Compound  Symmetry  Theory  Result
In2S3  C2/m  r²SCAN  density of states effective mass for electrons 1.4 m_e; 300 K effective density of conduction-band states NC 4.1e+19 cm^-3; CB1–CB2 separation 1.43 eV; effective hole mass 1.3 m_e; density-of-states mass md* for holes 3.2 m_e; Nv at 300 K 1.4e+20 cm^-3
CaBi2PtO6  R3  r²SCAN  density of states effective mass for electrons 1.7 m_e; 300 K effective density of conduction-band states NC 5.3e+19 cm^-3; CB1–CB2 separation 0.80 eV; effective hole mass 2.4 m_e; density-of-states mass md* for holes 2.5 m_e; Nv at 300 K 1e+20 cm^-3
ZnP2N4  R-3  r²SCAN  density of states effective mass for electrons 5.3 m_e; 300 K effective density of conduction-band states NC 3.1e+20 cm^-3; CB1–CB2 separation 0.00 eV; effective hole mass 2.4 m_e; density-of-states mass md* for holes 4.9 m_e; Nv at 300 K 2.8e+20 cm^-3
PdHgLi2F8  Cmmm  r²SCAN  density of states effective mass for electrons 23 m_e; 300 K effective density of conduction-band states NC 2.7e+21 cm^-3; CB1–CB2 separation 0.02 eV; effective hole mass 2.2 m_e; density-of-states mass md* for holes 4.2 m_e; Nv at 300 K 2.2e+20 cm^-3
Cs3K2CeF9  P-3m1  r²SCAN  density of states effective mass for electrons 37 m_e; 300 K effective density of conduction-band states NC 5.6e+21 cm^-3; CB1–CB2 separation 0.25 eV; effective hole mass 18 m_e; density-of-states mass md* for holes 25 m_e; Nv at 300 K 3.1e+21 cm^-3
TiAg2Na2S4  I-42m  r²SCAN+rVV10  density of states effective mass for electrons 4.5 m_e; 300 K effective density of conduction-band states NC 2.4e+20 cm^-3; CB1–CB2 separation 0.01 eV; effective hole mass 0.87 m_e; density-of-states mass md* for holes 2.5 m_e; Nv at 300 K 1e+20 cm^-3
MgZnCo4S8  F-43m  r²SCAN  density of states effective mass for electrons 3.5 m_e; 300 K effective density of conduction-band states NC 1.6e+20 cm^-3; CB1–CB2 separation 0.00 eV; effective hole mass 3.0 m_e; density-of-states mass md* for holes 15 m_e; Nv at 300 K 1.4e+21 cm^-3
Pu3Ba2O8  C2/m  r²SCAN  density of states effective mass for electrons 15 m_e; 300 K effective density of conduction-band states NC 1.5e+21 cm^-3; energy distance to the next-lowest conduction band with the same spin orientation 0.03 eV; energy of the opposite-spin conduction band minimum above the CBM 1.10 eV; effective hole mass 3.4 m_e; density-of-states mass md* for holes 4.7 m_e
InBa4SbO8  Cmmm  r²SCAN  density of states effective mass for electrons 0.42 m_e; 300 K effective density of conduction-band states NC 6.8e+18 cm^-3; CB1–CB2 separation 1.11 eV; effective hole mass 2.7 m_e; density-of-states mass md* for holes 6.3 m_e; Nv at 300 K 4e+20 cm^-3
POF  P21  r²SCAN+rVV10  density of states effective mass for electrons 3.7 m_e; 300 K effective density of conduction-band states NC 1.8e+20 cm^-3; CB1–CB2 separation 0.56 eV; effective hole mass 1.1 m_e; density-of-states mass md* for holes 2.5 m_e; Nv at 300 K 1e+20 cm^-3
LuKPo2  R-3m  r²SCAN+rVV10  density of states effective mass for electrons 1.4 m_e; 300 K effective density of conduction-band states NC 4.3e+19 cm^-3; CB1–CB2 separation 1.40 eV; effective hole mass 0.42 m_e; density-of-states mass md* for holes 0.84 m_e; Nv at 300 K 1.9e+19 cm^-3
Pu3TlK2O12  R-3m  r²SCAN  density of states effective mass for electrons 3.3 m_e; 300 K effective density of conduction-band states NC 1.5e+20 cm^-3; energy distance to the next-lowest conduction band with the same spin orientation 0.23 eV; energy of the opposite-spin conduction band minimum above the CBM 0.07 eV; effective hole mass 3.5 m_e; density-of-states mass md* for holes 2.4 m_e
Mo2FeS4  C2/c  r²SCAN  density of states effective mass for electrons 4.0 m_e; 300 K effective density of conduction-band states NC 2e+20 cm^-3; energy distance to the next-lowest conduction band with the same spin orientation 0.00 eV; effective hole mass 1.6 m_e; density-of-states mass md* for holes 1.6 m_e; Nv at 300 K 5.2e+19 cm^-3
Pb2VO8Se2Cl  P21  r²SCAN  density of states effective mass for electrons 4.4 m_e; 300 K effective density of conduction-band states NC 2.3e+20 cm^-3; CB1–CB2 separation 0.71 eV; effective hole mass 4.3 m_e; density-of-states mass md* for holes 7.3 m_e; Nv at 300 K 4.9e+20 cm^-3
AgZnAlF6  P-31c  r²SCAN  density of states effective mass for electrons 0.54 m_e; 300 K effective density of conduction-band states NC 1e+19 cm^-3; CB1–CB2 separation 1.33 eV; effective hole mass 6.5 m_e; density-of-states mass md* for holes 23 m_e; Nv at 300 K 2.8e+21 cm^-3
C6H5FN2O4  Pc  r²SCAN+rVV10  density of states effective mass for electrons 12 m_e; 300 K effective density of conduction-band states NC 1.1e+21 cm^-3; CB1–CB2 separation 0.02 eV; effective hole mass 10 m_e; density-of-states mass md* for holes 8.7 m_e; Nv at 300 K 6.5e+20 cm^-3